Calculated properties

| formula | symmetry | case | method | result |
|---|---|---|---|---|
| spinel ZnGa₂O₄ | - | In substituting for Ga, substituted fraction x = 1/8 | PBE | lattice parameter along the a axis 8.525 Å; mean dopant–neighbour distance over the 6 closest atoms 2.158 Å; atomic volume change ΔΩ/Ω0 2.685 % |
| KLaTi₂O₆ | Amm2, orthorhombic | - | PBE | lattice parameter along the a axis 7.857 Å; lattice parameter b 5.584 Å; c 5.605 Å |
| MnTiP₂ | P-3m1, trigonal | Se substituting for P, with 5.56% selenium | PBE | lattice parameter along the a axis 3.407 Å; c 5.789 Å; mean dopant–neighbour distance over the 6 closest atoms 2.530 Å; atomic volume change ΔΩ/Ω0 0.903 % |
| ZrTa3Si2 | Pmc21 | - | PBE | lattice parameter along the a axis 5.149 Å; lattice parameter b 6.283 Å; c 6.285 Å |
| ScZnInO₄ | R3m, rhombohedral | Ga substituting for Zn, substituted fraction x = 1/4 | PBEsol | lattice parameter along the a axis 3.399 Å; c 26.47 Å; mean dopant–neighbour distance over the 4 closest atoms 1.915 Å; atomic volume change ΔΩ/Ω0 0.848 % |
| ordered In₀.₆Ga₀.₄P₀.₆As₀.₄ | R3m, rhombohedral | - | PBEsol | lattice parameter along the a axis 4.093 Å; c 50.28 Å; density 4.963 g/cc; mean nearest-neighbor separation 2.455 Å; shortest interatomic distance 2.351 Å |
| ordered MoSe₀.₇₅Te₁.₂₅ | Pm, monoclinic | - | PBE+D3(BJ) | lattice parameter along the a axis 6.107 Å; lattice parameter b 3.379 Å; c 13.04 Å; β angle of the conventional unit cell 90.66 ° |
| rutile RuO₂ | - | Sb substituting for Ru, substituted fraction x = 1/8 | PBEsol | lattice parameter along the a axis 4.497 Å; c 3.119 Å; mean dopant–neighbour distance over the 6 closest atoms 2.018 Å; atomic volume change ΔΩ/Ω0 2.210 % |
| NaCrSe2 | R-3m | Te substituting for Se, 1 in 14 | r²SCAN | lattice parameter along the a axis 3.785 Å; c 20.43 Å; mean dopant–neighbour distance over the 3 closest atoms 2.713 Å; atomic volume change ΔΩ/Ω0 1.936 % |
| Pb2HfTiO6 | Pmm2 | F substituting for O (site 5 of 5), 8.33% F | PBEsol | lattice parameter along the a axis 4.060 Å; lattice parameter b 7.999 Å; c 4.159 Å; mean distance between the dopant and the closest atom 2.075 Å; atomic volume change ΔΩ/Ω0 0.526 % |
| defect chalcopyrite ZnIn₂Se₄ | - | Hg substituting for In (site 1 of 2), substituted fraction x = 1/10 | PBEsol | lattice parameter along the a axis 5.676 Å; c 11.45 Å; mean dopant–neighbour distance over the 4 closest atoms 2.648 Å; atomic volume change ΔΩ/Ω0 -0.586 % |
| ordered Cd₀.₅Mg₀.₅Te | P3m1, trigonal | - | PBEsol | lattice parameter along the a axis 4.573 Å; c 7.460 Å; density 4.816 g/cc; mean nearest-neighbor separation 2.795 Å; shortest interatomic distance 2.786 Å |
| In2GaAlP4 | P3m1 | - | PBE | lattice parameter along the a axis 4.041 Å; c 13.34 Å; density 3.963 g/cc; mean nearest-neighbor separation 2.449 Å; shortest interatomic distance 2.381 Å |
| InGaBi2 | P-4m2 | - | PBEsol | lattice parameter along the a axis 4.782 Å; c 4.783 Å; density 9.148 g/cc; mean nearest-neighbor separation 3.054 Å; shortest interatomic distance 3.054 Å |
| monoclinic HfO₂ | - | F substituting for O (4-fold site), with 6.25% fluorine | PBEsol | lattice parameter along the a axis 5.104 Å; lattice parameter b 5.156 Å; c 5.291 Å; mean dopant–neighbour distance over the 4 closest atoms 2.274 Å; atomic volume change ΔΩ/Ω0 1.068 % |
| In₂NP | P3m1, trigonal | O substituting for N, substituted fraction x = 1/9 | PBE | lattice parameter along the a axis 3.913 Å; c 6.393 Å; mean dopant–neighbour distance over the 4 closest atoms 2.405 Å; atomic volume change ΔΩ/Ω0 0.991 % |